Calculated properties

Task: estimate the DFT (PBE) result for the (100) surface of TaNiAl2 (space group I-4m2) (5.6 Å film) (remark: doubtful: it includes the strain energy of another functional's geometry).
Answer: E_surf 1.9 J/m2

Task: estimate the DFT-LDA result for a Pb3SSeTe(110) slab (space group I4mm, tetragonal) (9.3-Å-thick slab) (remark: doubtful: it includes the strain energy of another functional's geometry).
Answer: E_surf 0.3 J/m2

Task: estimate the rSCAN result for an ordered RuGe0.5Si0.5(100) slab (space group P21, monoclinic) (9.5-Å-thick slab) (remark: doubtful: it includes the strain energy of another functional's geometry).
Answer: E_surf 1.9 J/m2

Q: What does DFT (PBE) give for a LiAgS(100) slab (space group Cmcm, orthorhombic) (4.5-Å-thick slab) (remark: doubtful: it includes the strain energy of another functional's geometry)?
A: The E_surf is 0.3 J/m2.

Task: estimate the SevenNet-0 (machine-learned potential) result for a bismuth(III) selenide(100) slab (space group Pnma, orthorhombic) (17.5-Å-thick slab).
Answer: E_surf 0.0 J/m2

Q: What does DFT-LDA give for the (100) surface of α-ZrSi (space group Pnma) (3.5 Å film) (remark: doubtful: it includes the strain energy of another functional's geometry)?
A: The E_surf is 2.6 J/m2.

Task: estimate the MACE-MPA-0+D3(BJ) (machine-learned potential) result for the (110) surface of MgZn4O5 (space group I4/mmm) (8.5 Å film).
Answer: E_surf 1.1 J/m2

Task: estimate the DFT (PBE) result for a dimolybdenum carbide(001) slab (space group Pbcn, orthorhombic) (10.4-Å-thick slab).
Answer: E_surf 3.2 J/m2

Q: What does BLYP give for a SnNiCu2(001) slab (space group Cmcm, orthorhombic) (8.7-Å-thick slab) (remark: doubtful: it includes the strain energy of another functional's geometry)?
A: The E_surf is 0.6 J/m2.

Q: What does DFT (PBE) give for a tungsten(111) slab (space group Pm-3n, cubic) (4.0-Å-thick slab) (remark: doubtful: it includes the strain energy of another functional's geometry)?
A: The E_surf is 3.5 J/m2.
In the lab, W (Im-3m) shows a mean surface energy of 2.9 J/m² (crystal-vapor).

Q: What does PW91 give for a tungsten phosphide(11-20) slab (space group P-6m2, hexagonal) (4.8-Å-thick slab) (remark: doubtful: it includes the strain energy of another functional's geometry)?
A: The E_surf is 2.1 J/m2.

Task: estimate the r2SCAN meta-GGA result for a ScInO3(11-20) slab (space group P3m1, trigonal) (6.7-Å-thick slab).
Answer: E_surf 1.5 J/m2